Simulation summary

non-crystalline SiOCN with 11 atom % H (represented by Si<sub>40</sub>O<sub>40</sub>N<sub>18</sub>C<sub>10</sub>H<sub>14</sub>), reaction Si-N + H2S → Si-SH + H-N of one molecule with one Si-N bond, at one 1.81 Å bond picked as typical, with the attacked Si bonded to 2 O and 2 N, and the leaving N to 3 Si at angles of 106° and 127° to the bond, at the transition state
functional: r2SCAN+rVV10
remark: the glass is a bond-switching model
magnitude of the imaginary frequency with all other glass atoms fixed: 132 cm⁻¹
r(Si_attacked–N_leaving): 2.12 Å
Si–S distance (attacked atom to the molecule's S): 2.70 Å
S–H distance (S from the molecule, H the transferred atom): 1.66 Å
distance d(N–H) between the leaving and transferred atoms: 1.19 Å